DFT results

[HSE06 on r2SCAN geometries] amorphous InZnO_x (In/Zn = 2/1), Zn atom (bonded to 4 O; to 5 O without the defect; 3.89 Å from the defect) at an O vacancy holding one H (charge +1; as H on metal; the missing O was bonded to 3 In; nearest metals In at 1.8 Å, In at 2.1 Å, In at 3.5 Å, In at 3.6 Å and In at 3.6 Å) (remark: such values missed their lab check; a learned potential made the glass; includes a lasting rearrangement of the glass): C_Q(⁶⁷Zn) = 13.3 MHz
[PBE0-D3(BJ)//ωB97X-D3(BJ)] gas-phase DEA reaction e⁻ + PbS → Pb⁻ + S (remark: not checked against measurements): thermodynamic threshold energy at 0 K = 3.25 eV
[transition-state theory on rev-vdW-DF2//r2SCAN+rVV10] bare amorphous HfO₂ surface, etch step Br2(g) → Br (on 1 Hf) + Br (on 2 Hf and 1 O) (Br2 breaking its Br-Br bond), cell area 1.19 nm² (remark: not checked against measurements; a lower path may exist; one patch of a glass that a learned potential made): log10 of the rate constant of crossing the barrier in s⁻¹ from the start of the path, 25 °C = 8.4, log10 of the rate constant of crossing the barrier in s⁻¹ from the start of the path, 250 °C = 10.2, log10 of the rate constant of crossing the barrier in s⁻¹ from the start of the path, 600 °C = 11.1
[optB88-vdW//rev-vdW-DF2] CH3CH2NHCH3 adsorbed on Ni-terminated δ-Ni2Si(100) (axes b < a < c) (remark: the same calculation in rev-vdW-DF2 missed its lab check): adsorption energy (negative values indicate binding) = -1.60 eV, formation energy w.r.t. CH₄(g) + NH₃(g) + H₂(g) = 0.83 eV
[r2SCAN+rVV10] single Fe atom on freestanding pristine graphene, at the first-order saddle point of the penetration path: vertical distance from the sheet midplane = 0.28 Å, atoms-in-molecules (AIM) charge on Fe = 1.01 e, Hirshfeld spin moment of Fe = 2.17 μ_B, net spin moment = 2 μ_B, shortest Fe-C distance = 1.81 Å, sheet distortion energy (E_dist) = 12.73 eV
[DD-PBE0 on HSE06 geometries] diamond (C), substitutional Cu (Cu(C)), net charge 0, spin state S = 3/2, defect symmetry ~Td: spin population summed over all C atoms = 2.28 electrons, spin population summed over all Cu atoms = 0.71 electrons
[RPBE//rev-vdW-DF2] reaction TiCl4* + Si* → TiCl3* + SiCl* on Si/Ti-terminated C54-TiSi2(131) (axes a < b < c) (remark: this method puts whole depositions too far uphill): reaction energy with each species adsorbed separately = -0.54 eV
[r2SCAN on HSE06 geometries] 4H-SiC (#186), Cr-on-Si substitution (Cr(Si)), 4H polytype, charge 0, spin 1, on the quasi-cubic site of Si, about C3v symmetry, nucleus: Cr with 4 C at 1.94 to 1.97 Å, part of the defect and with the most spin (remark: not checked against measurements): ⁵³Cr quadrupole coupling constant = -3.16 MHz
[HSE06 on r2SCAN geometries] Si (Fd-3m) with As on 1.56% of the Si sites (7.7×10²⁰ cm⁻³), periodic array of neutral dopants, at the undoped r2SCAN lattice, no spin-orbit coupling (remark: this method missed its lab check): optical mass for the same number of electrons added to the frozen bands of the undoped host = 0.353 m_0, unscreened ħω_p (undoped host, rigid bands, same electron concentration) = 1.74 eV
[RPBE//r2SCAN+rVV10] Cl/Si(001)-(2×1), Cl-covered everywhere but the reaction site, reaction SiH2Cl2(g) → SiH2Cl* + Cl* (dissociative adsorption) at the two atoms of one dimer (bare Si and bare Si), surface supercell of 2.36 nm² (remark: r2SCAN+rVV10 missed its lab check on barriers): Ea from the adsorbed state = 0.17 eV, apparent activation energy (TS relative to the separated reactants) = 0.23 eV, activation energy of the reverse reaction = 1.49 eV, overall reaction barrier, maximum energy rise from any state to a subsequent state = 0.23 eV
[PBEsol] hydroxylated α-cristobalite SiO₂(101) (single silanols, 4.9 OH/nm²), band of the O-H stretch of hydrogen-bonded OH bonded to Si (one mode per cell) at the reacting site after the step Mo(CO)6 → Mo(CO)5* + CO, simulation cell of 1.6 nm² (remark: not checked against measurements; the product may have lower forms; rough, from few k-points): in-plane IR intensity per cell (x + y) = 860 km/mol
[LAK on r2SCAN+rVV10 geometries] Cl-doped 2H-WS₂ (P63/mmc) with 1.56% of S sites substituted (5.7×10²⁰ cm⁻³), non-SOC calculation, bulk layered phase, ordered array of charge-neutral dopants, undoped lattice constants from r2SCAN+rVV10 (remark: not checked against measurements; its carriers are neither clearly free nor bound): total magnetization per dopant atom = 0.88 μ_B, local magnetization on Cl = 0.04 μ_B, magnetic moment on the nearest neighbors of Cl = 0.61 μ_B
[r2SCAN] heavily doped Ge (Fd-3m) with In substituting for 1.56% of the host atoms (6.8×10²⁰ cm⁻³), periodic arrangement of neutral dopant atoms, undoped bulk r2SCAN cell dimensions, without spin-orbit coupling, E_CBM evaluated at L (remark: the same calculation in HSE06 missed its lab check): blue shift of the absorption edge of the undoped host at the same hole concentration in jellium = 0.644 eV, hole optical effective mass (undoped host, same hole concentration, jellium background) = 0.288 m_0, unscreened plasma energy of the undoped host at the same hole concentration with a jellium background = 1.81 eV
[r2SCAN] a-InGaZnO (In:Ga:Zn = 1:1:2), O atom (bonded to 1 In, 1 Ga and 2 Zn; 3.80 Å from the defect) at an O vacancy holding one H (charge -1; as H on metal; the missing O was bonded to 1 Ga and 2 Zn; nearest metals Zn at 1.6 Å, Zn at 1.9 Å, Ga at 2.0 Å, Zn at 2.9 Å and Ga at 3.3 Å) (remark: such values missed their lab check; a learned potential made the glass; it may ionize in a larger cell; metals trap two of the electrons, and in HSE06 such forms are almost never as stable as charge +1): nuclear quadrupole coupling constant C_Q of ¹⁷O = 3.73 MHz, EFG asymmetry parameter η = 0.42
[RPBE//r2SCAN+rVV10] hydroxylated bixbyite Y₂O₃(111) slab with 3.1 OH_br per nm² plus 0.5 adsorbed HF per nm², cell area 1.94 nm²: change in vacuum level on surface modification, aligned to the potential in the slab interior = 0.06 eV
[a collision-limit estimate on CCSD(T)//PBE0-D3(BJ)] gas-phase reaction AsMe2(OH) → AsMe2 + OH (remark: not checked against measurements): log10 of the upper-bound first-order rate constant (s⁻¹) in the high-pressure limit at 200 °C = -20.8, log10 of the upper-bound first-order rate constant (s⁻¹) in the high-pressure limit at 300 °C = -14.1, log10 of the upper-bound first-order rate constant (s⁻¹) in the high-pressure limit at 400 °C = -9.4
[HSE06 on r2SCAN+rVV10 geometries] wurtzite Ga₀.₇₅Sc₀.₂₅N with 4.17% Lu on the cation sublattice, zero stress, single Ga₃₄Sc₁₂Lu₂N₄₈ SQS, homogeneous polarization switching via the nonpolar h-BN-like phase: computed Eg (at the transition state) = 2.67 eV
[PBEsol on r2SCAN+rVV10 geometries] anatase TiO2 with 2 Dy for Ti and 1 O vacancy in 8 formula units, lowest arrangement found, stress-free, space group P1, the ideal anatase cell's axes a ≤ b (remark: not checked against measurements; the anatase cell is probably only metastable; the anatase cell is partly reconstructed): mean O Born charge Z* parallel to a = -2.61 e, average Born effective charge of O along the b axis = -2.47 e, mean Z*cc(O) = -2.62 e
[transition-state theory on ωB97M-V//r2SCAN+rVV10 with a CCSD(T) cluster correction] H-passivated Si(001)-(2×1), reaction SiHCl(g) + H* → SiH2Cl* (insertion in a surface bond) at a surface Ge atom next to Ge, surface supercell of 2.36 nm² (remark: not checked against measurements; a lower path may exist): log10(rate/s⁻¹) per free site from the gas at 1 Torr, 400 °C = 4.7, log10(rate/s⁻¹) per free site from the gas at 1 Torr, 600 °C = 4.2, log10(rate/s⁻¹) per free site from the gas at 1 Torr, 800 °C = 3.9, log10(rate/s⁻¹) per free site from the gas at 1 Torr, 1000 °C = 3.7, log10(k/s⁻¹) from the adsorbed state at 400 °C = 11.4, log10(k/s⁻¹) from the adsorbed state at 600 °C = 11.9
[transition-state theory on r2SCAN+rVV10] bare (0001) face of alpha-phase Al₂O₃, etch step Cl2(g) → Cl (on 1 Al) + Cl (on 1 O) (Cl2 breaking its Cl-Cl bond), cell area 1.37 nm² (remark: not checked against measurements): log10(rate/s⁻¹) per free site, from the gas at 1 Torr and 250 °C = 4.3, log10(rate/s⁻¹) per free site, from the gas at 1 Torr and 600 °C = 3.6, log10(k/s⁻¹) from the adsorbed state at 25 °C = 5.7, log10(k/s⁻¹) from the adsorbed state at 250 °C = 8.5, log10(k/s⁻¹) from the adsorbed state at 600 °C = 10.1
[transition-state theory on rev-vdW-DF2//r2SCAN+rVV10] bare Co(0001), reaction MoO2Cl2 → MoO2Cl* + Cl* at a full inhibitor layer of ethanol (bound by EtOH → C2H5O* + ½ H2; 5.4 per nm²), less one molecule per cell,, 1.47 nm² cell, gas at 10 Pa (remark: not checked against measurements; a higher saddle may lie on the way; the product can fall back, so it assumes a further step that takes 1 s; the reference layer relaxed to a lower form; with estimated vibrations): base-10 logarithm of the per-site net rate in s⁻¹ at 250 °C, assuming no competing reactions = -0.4, base-10 logarithm of the per-site net rate in s⁻¹ at 400 °C, assuming no competing reactions = -0.5, base-10 logarithm of the per-site net rate in s⁻¹ at 550 °C, assuming no competing reactions = -2.4
[PBE0-D3(BJ)] gas-phase reaction SbCl2(NMe2) → SbCl2 + NMe2 (remark: not checked against measurements): enthalpy of bond dissociation at 298 K = 224.5 kJ mol⁻¹, reaction entropy change at 298 K, 1 bar = 179 J/(mol K)
[rev-vdW-DF2] reaction Rh(EtCp)(cod)* → Rh(cyclo[CH2CH2CHCHCH2CHCHCH])(EtCp)* + H* on Rh(111), cod: 1,5-cyclooctadiene: dTS(C-H), breaking bond = 1.57 Å, magnitude of the TS imaginary frequency with the slab atoms held fixed = 867 cm^-1, net adsorbate charge at the transition state from Bader analysis = 0.18 e, ΔE_ZPE‡ for the forward reaction = -0.15 eV
[B3LYP-D4/C-PCM] second intermediate in the aqueous cleavage of the Ge-Ge bond of Ge(GeH3)2F-GeH3 (a cluster model of germanium) by HF2⁻, 3 further explicit waters, etchant at 1 mol/L, associative path; at this point: with the bond broken and a new group on the center: Ge–Ge distance to the leaving group = 4.247 Å